Simulation summary

ZrSnO4 (P2/c) by HSE06 hybrid DFT -> formation energy per atom -2.60 eV atom⁻¹
AgSn<sub>4</sub>Se<sub>8</sub> (R-3m, #166) by r²SCAN+rVV10 -> volume per atom 26.1 Å^3/atom
Ba<sub>2</sub>CdTe<sub>3</sub> (Pnma, #62) by G0W0 from r²SCAN, before the exciton -> calculated fundamental gap from G0W0 without electron–hole interaction 2.69 eV
kotoite (magnesium orthoborate) by r2SCAN meta-GGA -> modulus of rigidity 86 GPa, Young's modulus (Y) 213 GPa
boron nitride (Fm-3m, #225) by r2SCAN meta-GGA -> net magnetization 0.00 μ_B/atom
Ti<sub>4</sub>TaRe (C2/m, #12) by r2SCAN meta-GGA -> modulus of rigidity 68 GPa, Young's modulus (Y) 178 GPa
GeSi7 (R3m), (01-15) surface by r2SCAN meta-GGA (remark: may be polar) -> surface energy σ 1.47 J m-2
L12 Ni3Ge (Pm-3m), (221) surface by r2SCAN meta-GGA -> surface energy σ 2.04 J m-2
HfW<sub>3</sub>N<sub>4</sub> (Pm-3m, #221) by r2SCAN meta-GGA -> volume per atom 10.5 Å^3/atom
Mn<sub>2</sub>Fe<sub>3</sub>Al<sub>4</sub> (I4/mmm, #139) by r2SCAN meta-GGA -> net magnetization 0.00 μ_B/atom
MnHfF<sub>6</sub> (Fm-3m, #225) by r2SCAN meta-GGA -> volume per atom 17.2 Å^3/atom
ScGaO<sub>3</sub> (P6<sub>3</sub>cm, #185), (11-20) surface plane by r2SCAN meta-GGA -> surface energy σ 1.12 J m-2
Ba3CrSe5 (P63/mcm) by r2SCAN meta-GGA -> volume per atom 28.1 Å^3/atom
Ba<sub>2</sub>In<sub>7</sub> (P-3m1, #164) by r2SCAN meta-GGA -> volumetric mass density 6.63 g/cm^3, cohesive energy E<sub>c</sub> 2.81 eV atom⁻¹, N(E<sub>F</sub>) 0.459 per eV per atom
Li<sub>3</sub>Mg<sub>5</sub>GeSb<sub>3</sub> (R3m, #160) by r2SCAN meta-GGA -> calculated band gap 1.06 eV
Fe<sub>7</sub>Ni<sub>5</sub> (P4/mmm, #123) by r2SCAN meta-GGA -> formation energy per atom -0.07 eV atom⁻¹